Computed values

## adsorbed AlF₃ on Al/Co-terminated CoAl(110)
optB88-vdW//rev-vdW-DF2 results
remark: the same calculation in rev-vdW-DF2 missed its lab check on binding energies
adsorption Gibbs free energy ΔG_ads(T, p) at T = 200 °C and p = 10 Pa, harmonic approximation: -0.65 eV
adsorption Gibbs free energy ΔG_ads(T, p) at T = 300 °C and p = 10 Pa, harmonic approximation: -0.40 eV
adsorption Gibbs free energy ΔG_ads(T, p) at T = 400 °C and p = 10 Pa, harmonic approximation: -0.15 eV

## bixbyite indium(III) oxide (#206), Ge(In)-N(O), charge +3, spin 1/2, on the In site with 6 O at a mean 2.19 Å, about C1 symmetry, nucleus: In with 5 O at 2.09 to 2.17 Å, 3.03 Å from the atom with the most spin
hybrid DFT (HSE06) results
remark: the isotropic part lacks core polarization
¹¹⁵In isotropic hyperfine constant: -18.0 MHz
¹¹⁵In anisotropic HF coupling A_aniso (A∥ = A_iso + 2A_aniso): 1.81 MHz

## diamond cubic Si (Fd-3m), interstitial vanadium (V, which isn't a vacancy), charge +1, spin 2, about D2d symmetry, nucleus: Si with 4 Si at 2.35 to 2.36 Å, 5.95 Å from the atom with the most spin, mean of 8 alike
hybrid DFT (HSE06) results
remark: the ground state is unsure; the isotropic part lacks core polarization
eigenvalue of A(²⁹Si) closest to zero: -2.46 MHz
intermediate-magnitude principal value of the ²⁹Si hyperfine tensor: -2.52 MHz
largest-magnitude principal component of A(²⁹Si): -3.01 MHz

## a single Co adatom on Mo(110) with Si in a quarter of its top layer
transition-state theory on RPBE with r²SCAN+rVV10's prefactor results
remark: not checked against measurements; functionals disagree on its spin; the added element's arrangement is assumed
adatom hop rate per path along the easy diffusion direction at 25 °C: 26 s⁻¹
adatom hop rate per path along the easy diffusion direction at 100 °C: 4800 s⁻¹
adatom hop rate per path along the easy diffusion direction at 250 °C: 1.8e+06 s⁻¹
adatom hop rate per path along the easy diffusion direction at 400 °C: 5e+07 s⁻¹

## an adlayer of CN on Si/Ti-terminated Ti5Si3(0001), 1.44 nm² cell
RPBE//rev-vdW-DF2 results
remark: not checked against measurements; the surface itself rearranges; at best metastable in rev-vdW-DF2; lies above a mixture of thinner and denser layers in rev-vdW-DF2; its magnetic state may differ from rev-vdW-DF2's
integral formation energy per adsorbate at 10.4 nm⁻² coverage, vs. CH₄(g), NH₃(g) and H₂(g): 2.83 eV

## W(110) surface reaction step N(CH₃)₂(s) + N₂H₄(s) → HN(CH₃)₂(s) + NH₂NH(s), with (s) denoting an adsorbed surface species
RPBE//rev-vdW-DF2 results
E_act vs. separately adsorbed reactants: 0.53 eV

## a free-standing (110) film of 12 cation layers cut from cubic (Fm-3m) ZrO2, bare, held to its symmetry
r²SCAN+rVV10 results
remark: not checked against measurements; keeps its phase only while its symmetry is held
mean surface M–(μ_3-O) bond distance: 2.16 Å
average q_Bader of surface O bound to 3 cations: -1.32 e

## gas-phase dissociation In(vinyl)⁺ → In + C2H3⁺
ωB97M-V//ωB97X-D3(BJ) results
remark: not checked against measurements
dissociation energy D_0: 3.52 eV

## stack of 3 WSe₂ monolayers arranged AbA, BcB, CaC from bottom to top, sites lettered from the bottom, anions in capitals
DFT (LDA) results
remark: not checked against measurements; the LDA lacks long-range dispersion
E_b per interface: 12.50 meV Å⁻²

## aqueous reaction H3PO4 + Al(OH)2(OAlF2(H2O))(H2O) → P(O)(OH)2(OAlF2(H2O)) + Al(OH)3(H2O), undissociated molecules at 1 mol/L in pure water, no explicit solvent
ωB97M-V/C-PCM//B3LYP-D4 results
remark: checked against only a few measurements
Gibbs free energy change for the reaction at 25 °C: 7.9 kJ mol⁻¹

## amorphous InGaZnO4, Zn atom (bonded to 4 O; 2.97 Å from the defect) at an O vacancy holding two H (charge +2; as one H on metal and a hydroxyl; the missing O was bonded to 1 In, 1 Ga and 1 Zn; nearest metals Ga at 1.8 Å, In at 2.4 Å, Zn at 2.5 Å, Zn at 3.0 Å and Ga at 3.6 Å)
DFT (r2SCAN) results
remark: such values missed their lab check; a learned potential made the glass
C_Q (e²qQ/h) of ⁶⁷Zn: 20.8 MHz
EFG asymmetry parameter η: 0.60

## aqueous conversion of [Ni(C6H5O3)(H2O)4]⁺ (octahedral, triplet, ligand bound by 1 carbonyl O and 1 phenolic O) to [Ni(C6H5O3)(H2O)5]⁺ (octahedral, triplet, ligand bound by 1 carbonyl O), balanced by liquid water; ligand, in any protonation state: maltolate
LC-ωPBE-D3(BJ)/SMD//B3LYP-D4 with no outer waters results
remark: not checked against measurements
standard Gibbs energy difference (products − reactants) at 25 °C: 38.1 kJ mol⁻¹

## free-standing (111) slab of polar orthorhombic (Pca21) HfO₂ with 4 cation layers, polar axis c, with 1 × (OH⁻ added on the positive face and H⁺ added on the negative face) per 45 Å² cell
r²SCAN+rVV10 results
remark: not checked against measurements
average cation Bader charge in cation layer 1 (counted from the positive polar surface): 2.65 e
average cation Bader charge in cation layer 2 (counted from the positive polar surface): 2.66 e
average cation Bader charge in cation layer 3 (counted from the positive polar surface): 2.67 e
average cation Bader charge in cation layer 4 (counted from the positive polar surface): 2.64 e

## Ru(C2H5)Cp(CO)2 adsorbed on Ru(0001) precovered with 3.1 C2H5 per nm², 1.59 nm² cell
RPBE//rev-vdW-DF2 results
remark: the same calculation in rev-vdW-DF2 missed its lab check on clean surfaces
adsorbate binding energy (negative = attractive): 0.19 eV
E_ads − E_ads(clean surface), positive if weaker: 0.53 eV

## initially bare GaN(10-10), after adsorbing 2.0 F per nm², reaction F(g) → F(surface), 0.99 nm² cell
rev-vdW-DF2//r²SCAN+rVV10 results
remark: not checked against measurements
coverage-averaged reaction energy, 0 → this coverage: -3.86 eV

## Si on Te's site in free-standing monolayer 2H-MoTe2
hybrid DFT (HSE06) results
remark: such sites, shapes and spins missed their lab check
net spin magnetic moment (q = -1): 1 μB
d(Si–Mo) to the nearest neighbour at q = -1: 2.47 Å
Si Bader charge, charge state -1: 0.04 e

## the gas-phase dissociation HfCl4(NH3) → HfCl4 + NH3
CCSD(T)//ωB97X-D3(BJ) results
remark: not checked against measurements
bond strength (BDE, 0 K): 0.98 eV

## zincblende Ge₀.₅Si₀.₅, Zr(Ge) defect, ordered model, neutral, Zr relaxed off the site
hybrid DFT (HSE06) results
remark: from a small supercell, whose images affect the defect strongly
smallest eigenvalue of the on-site force-constant matrix of Zr: 5.8 eV/Å²
intermediate principal value of the onsite force-constant tensor Φ_ii of the zirconium atom: 16.2 eV/Å²
maximum principal value of the onsite force-constant tensor Φ_ii of the zirconium atom: 16.2 eV/Å²

## Σ5 (310)[001] symmetric tilt grain boundary in diamond-cubic Ge
DFT (r2SCAN) results
radius of the largest empty sphere, measured to the nearest atom center: 2.63 Å

## single Ni atom on freestanding 1H-MoSe₂ monolayer with an Se divacancy formed by removing the top and bottom Se atoms of one column
rev-vdW-DF2 on r²SCAN+rVV10 geometries results
remark: not checked against measurements; the top is a crossing of two electronic states
barrier to cross the sheet from its landing position: 1.38 eV

## AlH₃(N(CH₃)₃) adsorbate on Rh(111)
detailed balance with unit sticking on RPBE//rev-vdW-DF2 results
remark: the same calculation in rev-vdW-DF2 missed its lab check on binding energies
desorption rate constant at 200 °C, log10(k/s⁻¹): -12.4
desorption rate constant at 300 °C, log10(k/s⁻¹): -7.3
desorption rate constant at 400 °C, log10(k/s⁻¹): -3.8

## aluminum nitride (AlN), Clᵢ defect, charge +1
DFT (r2SCAN) results
2nd shortest Cl-N interatomic distance around Cl: 2.25 Å
radial Cl–N force constant k_r (2nd closest neighbouring N atom): 4.7 eV/Å²

## amorphous InGaZnO₄ capped with amorphous Al₂O₃, mean line of the regular Al atoms inside the amorphous Al2O3 in a stack
HSE06 ΔSCF results
remark: one small model of the interface
E_CL(Al 2p) − E_VBM(a-InGaZnO₄) on a binding-energy scale calibrated to one measured line: 71.78 eV

## wurtzite GaN with Gd on 50% of the cation sites, stress-free, one quasi-random Ga24Gd24N48 cell, uniform polarization reversal through the layered hexagonal structure
DFT (LDA) results
half of the polarisation reversal 2P_s along the c-axis: 88.5 μC/cm²

## rutile germania (#136), S(O) defect, neutral, 1e20 defects/cm³
PBEsol (partly with r²SCAN force constants) + T-matrix and Boltzmann transport results
remark: the same calculation in r2SCAN missed its lab check
average rate of phonon scattering by defects at 1.5 THz from bond-stiffness changes alone: 0.43 ns⁻¹
average rate of phonon scattering by defects at 2 THz from bond-stiffness changes alone: 1.4 ns⁻¹
average rate of phonon scattering by defects at 3 THz from bond-stiffness changes alone: 9.8 ns⁻¹
average rate of phonon scattering by defects at 4 THz from bond-stiffness changes alone: 60 ns⁻¹
average rate of phonon scattering by defects at 6 THz from bond-stiffness changes alone: 82 ns⁻¹
average rate of phonon scattering by defects at 8 THz from bond-stiffness changes alone: 76 ns⁻¹

## an isolated pair of neutral N and Y atoms, lowest electronic state found, head-on collision, by centre-of-mass energy
scalar-relativistic MP2 results
remark: not checked against measurements
apsis of the collision at 1000 eV: 0.4136 Å
apsis of the collision at 3000 eV: 0.266 Å

## ScAl (#221), v(Al) defect
RPBE results
remark: the same calculation in r2SCAN missed its lab check on diffusion in compounds
defect formation energy (effective), E_f^eff, for the on-stoichiometry crystal at 300 °C: 0.79 eV

## N2O adsorbed on bare NiSi(010), in the setting Pnma, whose b is the shortest axis, coverage 0.89 per nm², intact
rev-vdW-DF2 results
remark: not checked against measurements; may include a relaxation of the slab itself; the thin slab distorts; the surface is metastable, as it has a lower form; at best metastable, as a reacted form is lower in r2SCAN+rVV10; a bond of the surface opens
electronic adsorption energy ΔE_ads, exothermic negative: -1.60 eV

## α-cristobalite SiO2(101) with 4.9 single silanols per nm², band of the Si-O stretch of OH bonded to Si (mixed with the bend of OH bonded to Si; motion of the slab's own bonds; 2 modes per cell) at the reacting site before the step Mo(CO)6 → Mo(CO)5* + CO, 1.6 nm² cell
rev-vdW-DF2 results
remark: such values missed their lab check in r2SCAN+rVV10
intensity-weighted mean harmonic frequency: 880 cm-1

## a-In–Ga–Zn–O with cation ratio In:Ga:Zn = 1:3:2, O atom (bonded to 2 Ga and 1 Zn at 1.82 to 2.05 Å), defect-free, quenched sample 1
HSE06 on r²SCAN geometries results
remark: such values missed their lab check; a learned potential made the glass
¹⁷O NMR quadrupolar coupling parameter C_Q: 5.42 MHz

## single Ir adatom at an A-type step on Ir(111) with Ru in every other edge site
DFT (PBEsol) results
remark: the added element's arrangement is assumed
d(Ir)_min at the bottom of the step: 2.52 Å
Bader partial charge at the base of the step: -0.10 e
Hirshfeld local magnetic moment magnitude at the bottom of the step: 0.00 μB

## Sc-substituted GaN (layered hexagonal, no buckling allowed, 41.7 cation% Sc in total, packed plane by plane into adjoining basal planes), stress-free, Ga28Sc20N48 cell
DFT (LDA) results
remark: not checked against measurements
energy difference from the wurtzite phase, E − E_wurtzite: 128.4 meV per formula unit